Calculations on the reaction O-H* + Ru(tmm)(CO)3 → O-Ru(CO)3(tmm·H)* (Ru(tmm)(CO)3 = tricarbonyl(trimethylenemethane)ruthenium) at a full inhibitor layer of phenylphosphonic acid (bound by PhPO3H2 + OH* → PC6H6O3* + H2O; 3.4 per nm²), less one molecule per cell, on a-SiO₂ slab with 4.1 surface OH per nm² (1.45 nm² cell, gas at 10 Pa) with transition-state theory on r2SCAN+rVV10 (remark: not checked against measurements; one patch of a glass that a learned potential made; the slab has a lower form; with estimated vibrations) yield a log₁₀ of the Arrhenius prefactor for the surface reaction starting from the adsorbed state, in s⁻¹, at 250 °C of 11.9 and a base-10 logarithm of the unimolecular rate constant from the adsorbed state in s⁻¹ at 250 °C of -2.5.